{"formula": "bond scission HCHO* → HCO* + H* on Mo(110) bearing 1.1 coadsorbed toluene per nm²", "case": "periodic surface cell of 1.75 square nanometres", "xc": "harmonic transition-state theory on rev-vdW-DF2", "remark": "this method missed its lab check on clean surfaces' barriers; any barrier to entering the layer is left out", "log10(sr) at 300 °C, with sr the reactive sticking coefficient without blocking by the layer": 0.0}
{"formula": "*Ir(CH2CHCH2)(CO)3 → *Ir(CH2CCH2)(CO)3 + *H on Ir(211) predosed with hydrogen to 5.5 atoms nm⁻²", "case": "periodic surface cell of 1.82 square nanometres", "xc": "harmonic transition-state theory on rev-vdW-DF2", "remark": "this method missed its lab check on clean surfaces' barriers; may be too fast, as any rise to the separated fragments isn't counted", "log10(sr) at 300 °C, with sr the reactive sticking coefficient without blocking by the layer": 0.0}